[PBEsol (partly with r2SCAN force constants) + T-matrix and Boltzmann transport] 3C-SiC, Te incorporated on the C sublattice (Te_C), charge state +1, 1 unpaired electron, free-carrier scattering neglected, defect concentration 1 × 10²⁰ cm⁻³ (remark: the same calculation in r2SCAN missed its lab check on dopants that give free carriers; the defect's scattering is probably a little low; leaves out scattering by the defect's spin or reorientation; may not be converged in the phonon mesh): lattice thermal conductivity at room temperature with a boundary scattering length of 20 nm = 28.3 W/(m·K), lattice thermal conductivity at room temperature with a boundary scattering length of 100 nm = 59.1 W/(m·K), lattice thermal conductivity at room temperature with a boundary scattering length of 1000 nm = 90.4 W/(m·K)